Simulation summary

1. TaVCo2Sn2 (space group Pm, #6): DFT-r2SCAN electron mass (at 3° from the normal to the ab plane) 0.55 m_e, electron mass (along b) 0.95 m_e, electron mass (at 3° from a) 1.1 m_e
2. Cu2ZnGeSe2S2 (space group Fmm2, #42): DFT-r2SCAN electron mass (along b) 0.13 m_e, electron mass (along a) 0.13 m_e, electron mass (along c) 0.15 m_e
3. YSbTe (space group Pnma, #62): r2SCAN+rVV10 electron mass (along a) 0.31 m_e, electron mass (along b) 0.55 m_e, electron mass (along c) 0.64 m_e
4. GaPSe4 (space group C2/c, #15): r2SCAN+rVV10 electron mass (along [10−1]) 0.46 m_e, electron mass (along b) 0.78 m_e, electron mass (along [101]) 0.81 m_e
5. LaBiCu2O2Se2 (space group P4mm, #99): DFT-r2SCAN electron mass (in the ab plane) 0.16 m_e, electron mass (along c) 0.69 m_e
6. MgCoF6 (space group R-3, #148): r2SCAN+U electron mass (along c) 39 m_e
7. Bi2Sn2Te2S3 (space group P-3m1, #164): r2SCAN+rVV10 electron mass (in the ab plane) 0.14 m_e, electron mass (along c) 0.16 m_e
8. Sr5Ru4O15 (space group P-3c1, #165): DFT-r2SCAN electron mass (in the ab plane) 4.3 m_e
9. AgTaWO6 (space group P-31c, #163): DFT-r2SCAN electron mass (in the ab plane) 2.0 m_e, electron mass (along c) 3.0 m_e
10. Ba(SH)I (space group P63mc, #186): r2SCAN+rVV10 electron mass (in the ab plane) 0.82 m_e, electron mass (along c) 0.67 m_e
11. Rb2GeAs2Se6 (space group P-3, #147): r2SCAN+rVV10 electron mass (in the ab plane) 0.69 m_e, electron mass (along c) 1.0 m_e
12. KScSiSe4 (space group P21/m, #11): r2SCAN+rVV10 electron mass (along b) 0.66 m_e, electron mass (at 8° from a) 1.3 m_e, electron mass (at 8° from the normal to the ab plane) 12 m_e